Simulation summary

Formula	Space group	Method	Remark	net magnetization [μB per atom]
Na3SnTaSi3O12	Cc	r2SCAN+rVV10	-	0.00
O₆Ti₂W	P3̄1m	r2SCAN+U	-	0.22
Mo₁₂O₄₈PbZn₁₁	C2	r2SCANh	-	0.00
Ba₁₅CdF₂₄O₄	Cm	PBE0	-	0.00
BiLaO₈V₂	I4̄m2	HSE06	-	0.00
CaIrSn₂	Cmcm	r²SCAN	-	0.00
O₄RuTa	C2/m	r²SCAN	the magnetic order is undecided	0.00
Ca₂O₄Ru	P2₁/c	r²SCAN	-	0.29